Simulation summary

Formula & Symmetry & Case & Method & Share of the lattice thermal conductivity that is tunnelling between modes at 300 K by the Boltzmann equation in HSE06, with one element's mass changed [%] & Share of the heat-carrying phonons' scattering that is by four-phonon collisions at 300 K by the Boltzmann equation in HSE06, with one element's mass changed [%] & Free path beyond which half of the heat is carried at 300 K by the Boltzmann equation in HSE06, with one element's mass changed [nm] & Lattice thermal conductivity along a at 300 K by the Boltzmann equation in HSE06, with one element's mass changed [W/(m K)] & Lattice thermal conductivity along b at 300 K by the Boltzmann equation in HSE06, with one element's mass changed [W/(m K)] & Lattice thermal conductivity along c at 300 K by the Boltzmann equation in HSE06, with one element's mass changed [W/(m K)] \\
\hline
trigonal Hf$_5$K$_4$O$_{12}$ & P-3m1 & temperature: 300, mass of: K, mass: 156.4 & Boltzmann equation in the hybrid HSE06, with K's mass set to 156.4 & 13.50 & 9.9 & 29.8 & 3.97 & 3.97 & 2.73 \\
rhombohedral ordered Mg$_{0.8}$Hg$_{0.2}$S & R3m & temperature: 300, grain: 20, mass of: S, mass: 79.0 & Boltzmann equation in the hybrid HSE06, with S's mass set to 79 & 1.90 & 18.8 & 33.2 & 8.16 & 8.16 & 1.78 \\